## MgZnSSe (Pmm2), under biaxial strain of +1.6% in the (010) plane
PBEsol on HSE06 bands with spin–orbit coupling results
directionally averaged electron mobility at 300 K: 328.4 cm²/(V s)
average electron mobility μe parallel to the strain plane at 300 K: 344.5 cm²/(V s)
electron mobility μe normal to the strain plane at 300 K: 296.3 cm²/(V s)
Tr(μh)/3 at T = 300 K: 36.99 cm²/(V s)
300 K average hole mobility in the plane of the applied strain: 18.35 cm²/(V s)
μh,⊥ (⊥ to strained plane, T = 300 K): 74.27 cm²/(V s)